{"compound": "GaN", "system": "manganese–vacancy complex (Mn_Ga–V_Ga), M_tot = 2 μ_B at q = -1, M_tot = 3 μ_B at q = -2", "method": "DD-r2SCAN", "remark": "the spin is unsure; may be a broken-symmetry spin state", "generalised configuration coordinate offset ΔQ between the -1 and -2 charge states [amu^½ Å]": 1.70, "maximum displacement of any atom between the q = -1 and q = -2 geometries [Å]": 0.11}
{"compound": "Si(100)-(2×1) with every dimer capped by one NH2 and one H, the NH2 groups aligned on one side of the row", "system": "surface N atom (bonded to H and Si, and to Mo of the adsorbate; donating an H bond to N; 0.1 Å below the adsorbate-free surface's top heavy atom) beside the adsorbed product of the step N-H* + MoO2Cl2 → N-MoO2Cl* + HCl, adsorbate coverage of 0.85 per nm²", "method": "r2SCAN ΔSCF on r2SCAN+rVV10 geometries", "remark": "its lab check passed, but had no case like this; the product may have lower forms", "N 1s XPS peak position on a binding-energy scale zeroed at the adsorbate-free surface's vacuum level and calibrated with one measured line [eV]": 402.29}
{"compound": "the gas-phase dissociative electron attachment e⁻ + AlHEt → AlH + C2H5⁻", "method": "CCSD(T)//ωB97X-D3(BJ)", "remark": "not checked against measurements", "0 K thermochemical threshold energy [eV]": 1.91}
{"compound": "layered hexagonal (held flat) Al0.75Sc0.25N with La on 12.5% of the cation sites", "system": "stress-free, one quasi-random Al30Sc12La6N48 cell", "method": "LDA", "remark": "not checked against measurements", "energy relative to the wurtzite phase [meV per formula unit]": 115.4}
{"compound": "amorphous indium gallium zinc oxide with an atomic ratio of In:Ga:Zn = 3:1:1", "system": "O atom (bonded to 4 In; 3.82 Å from the defect) at interstitial H (charge +1; as a hydroxyl; nearest metals In at 2.4 Å, In at 2.5 Å, In at 2.6 Å, Ga at 3.1 Å and In at 3.1 Å)", "method": "HSE06 on r2SCAN geometries", "remark": "such values missed their lab check; a learned potential made the glass", "¹⁷O NMR quadrupolar coupling parameter C_Q [MHz]": 2.74}
{"compound": "the gas-phase dissociative ionization e⁻ + W(CO)(PH3) → W(PH3)⁺ + CO + 2 e⁻", "method": "CCSD(T)//ωB97X-D3(BJ)", "remark": "not checked against measurements; a large triples correction", "0 K thermochemical threshold energy [eV]": 7.77}
{"compound": "reaction Mo(C6H6)2(g) + Si2Cl6(g) + 3 H2(g) → MoSi2(s) + 2 C6H6(g) + 6 HCl(g)", "method": "ωB97M(2) with measured sublimation enthalpies and rev-vdW-DF2's formation energy of the solid", "remark": "the same calculation in ωB97M-V missed its lab check", "ΔH(298 K) of reaction [eV]": 1.49}
{"compound": "surface reaction CCCCC_ads → CCCC_ads + C_ads over Rh(211)", "method": "harmonic transition-state theory on r2SCAN+rVV10//rev-vdW-DF2", "remark": "the same calculation in rev-vdW-DF2 missed its lab check on barriers; the slab's lower magnetic state isn't used", "log10 k_fwd (s⁻¹) at 200 °C": 0.8, "log10 k_fwd (s⁻¹) at 300 °C": 3.0, "log10 k_fwd (s⁻¹) at 400 °C": 4.6, "log10 of the reverse reaction rate per site in s⁻¹ at unit coverages and 300 °C": -7.3}
{"compound": "[Sc(C2H6O7P2)(H2O)5]⁺(aq)", "system": "capped trigonal prismatic, singlet, ligand bound by 2 phosphoryl O, protonated at alcohol O and phosphoryl O ×2; ligand, in any protonation state: 1-hydroxyethane-1,1-diphosphonate", "method": "ωB97M-V/SMD//B3LYP-D4 with no outer waters", "lowest Wiberg bond order from Sc to the ligand's phosphoryl O": 0.46, "highest Wiberg bond order from Sc to the ligand's phosphoryl O": 0.55, "lowest Sc–OH2 Wiberg bond index": 0.30, "highest Wiberg bond index (WBI) between Sc and a coordinated water molecule": 0.33}
{"compound": "amorphous In-Ga-Zn oxide (In:Ga:Zn = 2:1:1)", "system": "O atom (neighbours Ga at 2.03 Å (which has 5 O), In at 2.03 Å (4 O), In at 2.14 Å (5 O), In at 2.39 Å (7 O); 2.75 Å from the defect) at an O vacancy (charge +2; the missing O was bonded to 3 In and 1 Zn; nearest metals In at 2.4 Å, Zn at 2.5 Å, In at 2.6 Å, In at 2.6 Å and In at 3.4 Å), 1 eV broadening, energy scale calibrated to ZnO's measured peak", "method": "r2SCAN with half a core hole", "remark": "not checked against measurements; a learned potential made the glass", "σ_peak (O K-edge absorption, 1st of 4 peaks) [Mb]": 0.80, "X-ray absorption cross-section σ at the 2nd of 4 O K-edge peaks [Mb]": 0.86, "σ_abs at the 3rd of 4 O K-edge peaks [Mb]": 0.94, "σ_abs at the 4th of 4 O K-edge maxima [Mb]": 0.54}
{"compound": "nitrogen substituting for oxygen in amorphous InGaZnO4 generated with a cooling rate of 270 K/ps", "system": "O site with bond lengths of 1.87, 1.98 Å (O–Zn) and 2.08, 2.22 Å (O–In) before defect formation, ε_F at the CBM, μ = ½E(N2) and ½E(O2)", "method": "HISS", "remark": "a learned potential made the glass; not checked against measurements, and a related check on crystals missed; a single hole may be bound too weakly; one site in one model", "defect formation energy, q = 0 [eV]": 5.03}
{"compound": "single Ru adatom on Co(0001) with 0.25 ML Zr substituted into the top layer", "method": "r2SCAN+rVV10", "remark": "this method missed its lab check on metal adatoms; the added element's arrangement is assumed", "E_ads (vs. isolated atom, negative = bound) [eV]": -5.764}